the lithium silicide Li7Si2 in R-3m was studied in PBEsol, where its average volume per atom equals 14 Å³ per atom.